a-HfO2 slab with 6.7 surface OH per nm², reaction GaCl3 → GaCl2* + Cl* at a full inhibitor layer of aniline (bound by aniline + OH* → C6H6N* + H2O; 4.2 per nm²), less one molecule per cell,, slab cell with a surface area of 1.19 nm²; r2SCAN+rVV10 (remark: one patch of a glass that a learned potential made); r‡(Ga–O) for the reacting atoms: 2.06 Å; r‡(Cl–Hf) for the reacting atoms: 2.86 Å; r‡(Ga–Cl) for the reacting atoms: 2.30 Å; r‡(O–Hf) for the reacting atoms: 2.97 Å